At the HSE06 on r2SCAN+rVV10 geometries level, calcium and titanium co-doped zinc blende GaN, 4.17 at.% Ca and 4.17 at.% Ti on the cation sublattice (stress-free, Ga44Ca2Ti2N48 SQS supercell, one configuration) (remark: this method missed its lab check) shows a computed band gap (counting any defect levels) of 2.65 eV.
At the B2GP-PLYP-D3(BJ)//ωB97X-D3(BJ) level, the gas-phase dissociative ionization e⁻ + AcOMe → CH3CO⁺ + OCH3 + 2 e⁻ (parent molecule: methyl acetate) (remark: this method's mean absolute error is over its lab check's limit) shows a thermochemical threshold energy at 0 K of 11.11 eV.